Simulation summary

SiO2(101) (α-cristobalite, 4.9 single silanols/nm²), reaction La-O-H* + ZnEt2 → La-O-ZnEt* + C2H6 (next cycle's ligand exchange; following O-H* + LaCp3 → O-La(C5H5)2* + CpH and then O-La(C5H5)2* + H2O → O-La(C5H5)(OH)* + CpH and then O-La(C5H5)(OH)* + H2O → O-La(OH)2* + CpH; the grafted La is bonded to two O and two OH of the surface), slab area 1.63 nm² per cell by transition-state theory on rev-vdW-DF2//r²SCAN+rVV10 (remark: r2SCAN+rVV10 missed its lab check on barriers; a higher saddle may lie on the way; other bonds change too; the starting surface has a lower form) → common logarithm of the rate coefficient in s⁻¹ for reaction from the adsorbed state at T = 100 °C 6.6, common logarithm of the rate coefficient in s⁻¹ for reaction from the adsorbed state at T = 200 °C 7.9, common logarithm of the rate coefficient in s⁻¹ for reaction from the adsorbed state at T = 300 °C 8.8, common logarithm of the rate coefficient in s⁻¹ for reaction from the adsorbed state at T = 400 °C 9.4
otherwise H-passivated Ge(001)-2×1 surface, reaction Ga(C2H5)3(g) → Ga(C2H5)2* + C2H5* (dissociative adsorption) at the two atoms of one dimer (bare Ge and bare Ge), periodic surface cell, 2.56 nm² by transition-state theory on HSE06-D3(BJ)//r²SCAN+rVV10 (remark: r2SCAN+rVV10 missed its lab check on barriers) → log10 of the rate coefficient in s⁻¹ for crossing the barrier out of the adsorbed state at 300 °C 7.2, log10 of the rate coefficient in s⁻¹ for crossing the barrier out of the adsorbed state at 400 °C 7.9, log10 of the rate coefficient in s⁻¹ for crossing the barrier out of the adsorbed state at 500 °C 8.5